Calculated properties

## monoclinic HfO2(-111) with oxygen replaced by sulfur at 0.8 per nm², starting from the clean surface, recoil ejection of Hf from the surface, kick along the outward normal to the Hf atom, which has 5 Hf-O and 1 Hf-S bonds to the surface and lies 1.13 Å below the highest atom, 1.31 nm² cell at 0 K, one trajectory after a recoil of 17.93 eV, the departing fragment being the kicked atoms with any ligands that hung on them, less any that have broken away
r2SCAN molecular dynamics results
kinetic energy of the leaving fragment in the normal direction, t = 13.46 fs: 15.80 eV
kinetic energy of the leaving fragment in the normal direction, t = 24.7 fs: 13.45 eV
kinetic energy of the leaving fragment in the normal direction, t = 39.48 fs: 10.83 eV
kinetic energy of the leaving fragment in the normal direction, t = 53.08 fs: 8.84 eV
kinetic energy of the leaving fragment in the normal direction, t = 70.91 fs: 5.96 eV
kinetic energy of the leaving fragment in the normal direction, t = 94.83 fs: 3.11 eV

## CH2N* → HCN* + H* on Ru/Si-terminated RuSi(110) (CsCl-type) with 14.4 Si per nm² already adsorbed, periodic surface cell of 0.97 square nanometres
harmonic transition-state theory on r2SCAN+rVV10//rev-vdW-DF2 results
remark: the same calculation in rev-vdW-DF2 missed its lab check on clean surfaces' barriers
log10 kf(200 °C) in s⁻¹: -7.9
log10 kf(300 °C) in s⁻¹: -4.2
log10 kf(400 °C) in s⁻¹: -1.5

## CF2/fluorinated hexagonal La2O3(0001), 15.0 nm⁻² F, molecular adsorption, coverage 0.83 nm⁻²
ωB97M-V//r2SCAN+rVV10 results
remark: not checked against measurements; one of several forms of this termination; the surface is metastable, as it has a lower form
electronic adsorption energy ΔE_ads, exothermic negative: -0.53 eV

## In-Ga-O in the amorphous phase (In:Ga at. ratio 1:2), O atom (bonded to 3 Ga at 1.85 to 1.90 Å), pristine structure from quench run 3
LAK on r2SCAN geometries results
remark: such values missed their lab check; a learned potential made the glass
C_Q(¹⁷O): 5.45 MHz

## the reaction chd* → cyclo[CH2CHCHCHCHCH]* + H* on Ru(0001) precovered with 1.3 dmbd per nm², 1.59 nm² cell, chd: 1,3-cyclohexadiene, dmbd: 2,3-dimethylbutadiene
r2SCAN+rVV10//rev-vdW-DF2 results
remark: the same calculation in rev-vdW-DF2 missed its lab check on clean surfaces' barriers; any barrier to entering the layer is left out
energy of the activated complex relative to the reactant in the gas phase: -2.49 eV

## a single Ti adatom on Ag(111) under 3% of biaxial tension
r2SCAN+rVV10 results
shortest distance to an Ag atom at the most stable adsorption site: 2.72 Å
adatom z coordinate at its ground-state site, with the clean surface's topmost atom at z = 0: 2.01 Å
net atomic charge from Bader analysis at the most stable site: 0.83 e
size of the adatom's Hirshfeld spin moment at its lowest-energy binding site: 2.43 μB
energy in the hcp hollow less that in the fcc hollow: -0.011 eV

## cubic AuAl2 (Fm-3m), freestanding 0.8 nm (100) film, 5 atomic layers, symmetric Al termination
PBEsol on rescaled r2SCAN geometries results
DOS at EF: 0.650 states/(eV atom)

## monoclinic ZrO2 (P2_1/c), Ir-for-Zr substitution (Ir(Zr)), spin state with total moment 1 μB for defect charge 0 and 0 μB for defect charge -1
HISS results
remark: the host also self-traps holes; from an extrapolated curve; such barriers missed their lab check, and real ones can be far lower
classical barrier for hole capture at charge state -1 (configuration-coordinate diagram): 1.44 eV

## amorphous mixed oxide of indium, gallium and zinc in the atomic proportions 1:1:4, O atom (bonded to 1 In, 1 Ga and 1 Zn; 3.05 Å from the defect) at interstitial H (charge -1; as H on metal; nearest metals In at 1.8 Å, In at 2.1 Å, Zn at 2.2 Å, Zn at 2.4 Å and Zn at 3.2 Å)
HSE06 on r2SCAN geometries results
remark: such values missed their lab check; a learned potential made the glass; usually not the lowest form at this charge
C_Q(¹⁷O): 5.30 MHz

## zinc-blende CdTe (F-43m), Ag on Cd's site next to Cl on Te's site, charge 0, C3v symmetry
r²SCAN results
average distance between the defect Cl and its 3 neighbouring Cd atoms in a supercell of 64 lattice sites sampled at a single k-point: 2.758 Å
net μ_spin: 0 μB

## β-Si3N4(0001) with 6.0 NH2 and 6.0 NH per nm², reaction N-H* + N-Ta(NH2)4* → (N)2Ta(NH2)3* + NH3 (condensation; following N-H* + TaCl5 → N-TaCl4* + HCl and then N-TaCl4* + NH3 → N-TaCl3(NH2)* + HCl and then N-TaCl3(NH2)* + NH3 → N-TaCl2(NH2)2* + HCl and then N-TaCl2(NH2)2* + NH3 → N-TaCl(NH2)3* + HCl and then N-TaCl(NH2)3* + NH3 → N-Ta(NH2)4* + HCl; the grafted Ta is bonded to one NH of the surface), 1.50 nm² cell
transition-state theory on rev-vdW-DF2//r2SCAN+rVV10 results
remark: not checked against measurements; may be largely strain
log_10 of the elementary rate constant k in s⁻¹ for passage over the barrier at T = 100 °C: -2.9
log_10 of the elementary rate constant k in s⁻¹ for passage over the barrier at T = 200 °C: 0.0
log_10 of the elementary rate constant k in s⁻¹ for passage over the barrier at T = 300 °C: 1.9
log_10 of the elementary rate constant k in s⁻¹ for passage over the barrier at T = 400 °C: 3.2

## interstitial H near the SiO2/Si(110) interface, 1.3 Å deep in the amorphous SiO2 measured from interface #1, number of Si bonds 2 for charge +1 e and 1 for charge -1 e
r²SCAN results
remark: one site in one model; shallow levels aren't counted; its rebonding leaves an atom further out short of a bond; its depth differs with its charge
equilibrium trap charge state with EF at Ev of Si: 1 e
stable charge q with the Fermi energy at the bottom of the Si conduction band: -1 e

## an O vacancy with added F near the interface of amorphous ZrO2 on amorphous SiO2, 0.3 Å into the amorphous ZrO2 from interface 1
HISS results
remark: one site in one model; a lower structure may be missing; not checked against measurements
E_reaction (passivation, F2 reservoir) at EF = E_midgap of amorphous ZrO2, negative for exothermic: -4.76 eV
energy of reaction for passivation from HF with 1/2 H2 given off, Fermi energy at midgap of amorphous ZrO2 (negative = exothermic): -1.72 eV

## dissociation of adsorbed CH3CH2OH into CH2CH2OH* and H* on Rh(111) bearing 1.3 hexafluoroacetylacetonate per nm², 1.57 nm² cell, hfac: hexafluoroacetylacetonate
RPBE//rev-vdW-DF2 results
transition-state energy relative to the adsorbed reactant: 0.89 eV
Ea of the reverse step, with the products adsorbed apart as the reference: 0.59 eV

## N dangling bond (backed by two Si) near the interface of Si3N4 on Si(001), z = 0.6 Å into Si, with z = 0 at interface 1
r²SCAN results
remark: one site in one model; one charge is only metastable; the same calculation in HSE06 failed its lab check
ε(+1/0) − E_VBM, Si: -0.67 eV

## gas-phase oxidative addition of H2S at Rh(C2H4)2(acac) to form RhH(C2H4)2(acac)(SH), acac: acetylacetonate
ωB97M-V//ωB97X-D3(BJ) results
remark: this method missed its lab check on activation energies
298 K activation enthalpy for the singlet channel measured from the separated-reactant asymptote: 65.1 kJ/mol

## single Na adatom on clean TaC(100)
r2SCAN+rVV10 results
remark: this method missed its lab check on barriers; the program warned about an electronic state
minimum activation energy for surface diffusion by hopping: 0.120 eV

## amorphous mixed oxide of indium, gallium and zinc in the atomic proportions 1:2:1, In atom (bonded to 5 O at 2.11 to 2.34 Å), pristine structure from quench run 6
LAK on r2SCAN geometries results
remark: such values missed their lab check, which had only other elements; a learned potential made the glass
¹¹⁵In NMR quadrupolar coupling parameter C_Q: 195 MHz

## β-Ga2O3, clean (010) surface, ordered monolayer of the carboxylic acid C7H6O2 (R-COOH → RCOO* + H*, R = phenyl, H* on a surface anion), 4.37 × 10¹⁴ molecules/cm², 3 per cell
BEEF-vdW on rev-vdW-DF2 geometries results
remark: this kind of calculation missed its lab check; such changes were mostly too negative
coating-induced vacuum level shift without band bending: -2.09 eV

## gas-phase reaction Co(acac)(C4H6) → Co(acac) + butadiene, C4H6: butadiene, acac: acetylacetonato
CCSD(T)//PBE0-D3(BJ) results
remark: not checked against measurements; a ground state's spin is unsure; a large T1 diagnostic; the program warned about an electronic state
DH_298 (bond dissociation enthalpy): 222.8 kJ/mol

## defect complex V_O + 2 F near the heterointerface of a monoclinic HfO2(001) film on amorphous SiO2, at a depth of 0.7 Å in monoclinic HfO2 from interface 1
HSE results
remark: one site in one model
M_tot (spin) for charge state 0: 0.00 μB

## amorphous Ga-Zn oxide (Ga:Zn = 1:1), O atom (bonded to 1 Ga and 3 Zn at 1.88 to 2.22 Å), defect-free, quenched sample 5
LAK on r2SCAN geometries results
remark: such values missed their lab check; a learned potential made the glass; the sign means little, as η is near 1
C_Q(¹⁷O): -3.38 MHz

## w-ZnO(0001) capacitor (W(110) electrodes, shorted, V = 0), 8 cation planes thick, bcc W strained to fit the film, single domain, at the interface that the polarization points away from
r2SCAN+rVV10 results
remark: not checked against measurements; an interface reacted
N_contacts/A for O(film)–W(electrode): 24.4 per nm²
shortest contact distance between film O and electrode W atoms: 1.99 Å
mean contact distance between the film's oxygen and the electrode's tungsten atoms: 2.10 Å
N_contacts/A for Zn(film)–W(electrode): 28.8 per nm²
shortest contact distance between film Zn and electrode W atoms: 2.70 Å
mean contact distance between the film's zinc and the electrode's tungsten atoms: 2.97 Å

## a 6-atom Ru cluster on bare GaN(10-10), lowest form found, unreacted with the surface
GGA-PBEsol results
remark: the same calculation in r2SCAN+rVV10 missed its lab check; the intact adatom is only metastable; a larger cell may hold a lower, longer shape; the flat form isn't level
island binding energy per atom with respect to well-separated adatoms (> 0 if bound): 1.99 eV